The (11-20) surface of Nb4B2SnS (P-6m2) (8.2 Å film) was studied in MS-B86bl (remark: doubtful: it includes the strain energy of another functional's geometry), where its surface energy equals 2.46 J/m2.

Within HSE, Pb substituting for P (site 1 of 5) in BeP2 (C2/c) (1 in 16) is found to have a calculated widest gap near the Fermi level of 0.372 eV and a calculated gap between filled and empty levels of 0.000 eV.